First-principles data

compound	case	theory	remark	net growth per cycle (GPC) of Ir at 100 °C [atoms/nm²]	net growth per cycle (GPC) of Ir at 200 °C [atoms/nm²]	net growth per cycle (GPC) of Ir at 300 °C [atoms/nm²]	net growth per cycle (GPC) of Ir at 400 °C [atoms/nm²]
thermal-mode ALD Ir on Ir(111) (precursor: IrH(CO)4, co-reactant: NH3)	doses: 10 Pa for 2 s then 100 Pa for 10 s, with 5 s purges	a mean-field microkinetic model on optB88-vdW//rev-vdW-DF2 (worse than guessing on published processes)	this model missed its lab check; the model has no sink for the precursor's carbon, so any that stays limits growth; unlimited, CVD-like growth from an endless supply of gas	6.7	3100	130000	120000